First-principles data

* amorphous In-Ga-Zn oxide (In:Ga:Zn = 10:1:1), O atom (bonded to 3 In and 1 Zn; 3.91 Å from the defect) at an O vacancy (charge 0; the missing O was bonded to 3 In; nearest metals In at 2.0 Å, In at 2.1 Å, In at 2.3 Å, In at 2.9 Å and Zn at 3.2 Å): DFT (r2SCAN) (remark: such values missed their lab check; a learned potential made the glass; it may ionize in a larger cell) C_Q(¹⁷O) 2.19 MHz, η (EFG) 0.60
* La- and W-codoped o-HfO2 (Pca2₁), La at 6.25% and W at 3.12% of the cation sublattice, zero pressure, single Hf29La2WO64 SQS realization, uniform (no nucleation or domain walls) switching via Pbcm with through-plane O displacement past the cations: HSE06 on r2SCAN+rVV10 geometries computed VBM–CBM gap (at the transition state) 3.86 eV
* a-In–Ga–Zn–O with cation ratio In:Ga:Zn = 2:2:1, O atom (bonded to 4 In; 2.63 Å from the defect) at interstitial H (charge +1; as a hydroxyl; nearest metals In at 2.5 Å, In at 2.7 Å, In at 2.7 Å, In at 2.7 Å and Zn at 2.7 Å): DFT (r2SCAN) (remark: such values missed their lab check; a learned potential made the glass; includes a lasting rearrangement of the glass) C_Q(¹⁷O) 2.05 MHz, η (EFG) 0.44
* polar o-phase (Pca21) Hf0.5Zr0.5O2 (111) film with 5 layers of metal ions and vacuum on both sides, [001] polar axis, Hf and Zr on alternating atomic planes, coverage per 45 Å² of 1 OH⁻ (positive face) and 1 H⁺ (negative face): LDA on r2SCAN+rVV10 geometries (remark: not checked against measurements) surface energy σ (mean of both faces, relative to the crystal and free H2O at 0 K) 1.13 J/m2, relative energy ΔE taking the bulk m-phase (P21/c) and isolated H2O at 0 K as zero 364.6 meV per cation, polymorph energy of the bulk from which the slab was cut, measured from the monoclinic (P21/c) bulk 43.3 meV per cation, E(products) − E(reactants) per pair of charges put on the faces when the bare slab takes up H2O -2.585 eV
* surface reaction Ru(TMM)(CO)2(ads) → Ru(CO)2(ads) + TMM(ads) on Ru(10-15), tmm: trimethylenemethane: r2SCAN+rVV10//rev-vdW-DF2 (remark: this method puts whole depositions too far uphill) energy change of the surface reaction, each species adsorbed on its own -0.05 eV
* a-In-Ga-O (cation ratio In:Ga = 1:2), O atom (bonded to 1 In and 2 Ga; 3.76 Å from the defect) at an O vacancy (charge 0; the missing O was bonded to 1 In and 2 Ga; nearest metals Ga at 1.6 Å, Ga at 1.8 Å, In at 2.2 Å, Ga at 3.2 Å and Ga at 3.5 Å): DFT (r2SCAN) (remark: not checked against measurements; a learned potential made the glass; with the core hole its sign may differ) initial-state O 1s binding energy relative to the average for oxygen in the defect-free film -0.73 eV, initial-state O 1s core-level binding energy shift relative to the same atom in the defect-free structure 0.16 eV
* gas-phase dissociative ionization e⁻ + HfF(NMe2) → Hf(NMe2)⁺ + F + 2 e⁻: PBE0-D3(BJ)//ωB97X-D3(BJ) (remark: not checked against measurements) thermochemical threshold at 0 K 12.59 eV
* isolated neutral S–K atom pair, lowest electronic state found, unrestricted calculation: scalar-relativistic r2SCAN total spin squared ⟨S²⟩ at an interatomic distance of 1 Å 0.75, total spin squared ⟨S²⟩ at an interatomic distance of 1.1 Å 0.75, total spin squared ⟨S²⟩ at an interatomic distance of 1.2 Å 0.75, total spin squared ⟨S²⟩ at an interatomic distance of 1.3 Å 0.75, total spin squared ⟨S²⟩ at an interatomic distance of 1.4 Å 0.75, total spin squared ⟨S²⟩ at an interatomic distance of 1.5 Å 0.75
* NiCl2(10-14), reaction Ni(NMe3)* + 2 Cl* → Ni vacancy + NiCl2(NMe3)(g) at a top Ni atom (originally bonded to 5 Cl), 1.44 nm² supercell: RPBE//r2SCAN+rVV10 (remark: not checked against measurements) desorption energy (E_des) of the etch product 0.91 eV
* isolated neutral Sb–La atom pair, lowest state found, referenced to the free atoms: scalar-relativistic ωB97M-V (remark: not checked against measurements) interatomic potential energy U(r) at r = 2.4 Å -1.721 eV, interatomic potential energy U(r) at r = 2.6 Å -2.509 eV
* amorphous InGaZnO4, defect-free: DFT (r2SCAN) (remark: such values missed their lab check; a learned potential made the glass) mean size of the quadrupole coupling C_Q of ⁶⁷Zn (highest of 8 quenched samples) 24.1 MHz, scatter (1σ) of the mean size of the quadrupole coupling C_Q of ⁶⁷Zn (over 8 quenched samples) 1.5 MHz, mean size of the quadrupole coupling C_Q of ⁷¹Ga (mean over 8 quenched samples) 16.1 MHz, mean size of the quadrupole coupling C_Q of ⁷¹Ga (lowest of 8 quenched samples) 14.4 MHz, mean size of the quadrupole coupling C_Q of ⁷¹Ga (highest of 8 quenched samples) 17.9 MHz, scatter (1σ) of the mean size of the quadrupole coupling C_Q of ⁷¹Ga (over 8 quenched samples) 1.1 MHz
* a-Ga-Zn-O (cation ratio Ga:Zn = 1:2), O atom (bonded to 4 Zn; 3.59 Å from the defect) at an O vacancy holding two H (charge +2; as one H on metal and a hydroxyl; the missing O was bonded to 1 Ga and 3 Zn; nearest metals Ga at 1.9 Å, Zn at 1.9 Å, Zn at 2.1 Å, Zn at 2.8 Å and Zn at 3.3 Å): DFT (r2SCAN) (remark: not checked against measurements; a learned potential made the glass; without the cell's charged background, about 0.2 eV higher per unit of positive charge; with the core hole its sign may differ) initial-state O 1s binding energy relative to the average for oxygen in the defect-free film 0.49 eV, initial-state O 1s core-level binding energy shift relative to the same atom in the defect-free structure 0.30 eV
* Si(100)-(2×1), with one H on each dimer atom, C atom (in C5H6F3O2; bonded to H, O and 2 C) of reacted trifluoroacetylacetone (enol) (turned into C5H6F3O2 (with H from the slab, on Si)), coverage 0.85 per nm²: r2SCAN+rVV10 (remark: other products may be lower) carbon–hydrogen bond length 1.10 Å, carbon–oxygen bond length 1.43 Å, shortest C-C bond distance 1.49 Å, longest C–C bond length 1.53 Å, perpendicular height above the outermost heavy atom of the adsorbate-free substrate 2.5 Å
* gaseous CHCl3⁻, doublet, in loosely held pieces, anion of: trichloromethane: ωB97X-D3(BJ) distance between the carbon and hydrogen atoms 1.102 Å, shortest carbon–chlorine distance 1.709 Å
* the reaction ScCp2Cl(g) + 4 Al(CH3)3(g) → Al3Sc(s) + AlCl(g) + 22/5 CpH(g) + 49/5 H2(g): ωB97M(2) with measured sublimation enthalpies and rev-vdW-DF2's formation energy of the solid (remark: the same calculation in ωB97M-V missed its lab check) reaction enthalpy at 298 K 9.29 eV
* a-Ga-Zn-O (cation ratio Ga:Zn = 1:5), Zn atom (bonded to 4 O; 3.46 Å from the defect) at an O vacancy holding one H (charge -1; as H on metal; the missing O was bonded to 4 Zn; nearest metals Zn at 1.4 Å, Zn at 1.6 Å, Zn at 1.8 Å, Zn at 2.2 Å and Zn at 3.6 Å): HSE06 on r2SCAN geometries (remark: such values missed their lab check; a learned potential made the glass; metals trap two of the electrons, and in HSE06 such forms are almost never as stable as charge +1) electric quadrupole interaction constant C_Q(⁶⁷Zn) -15.8 MHz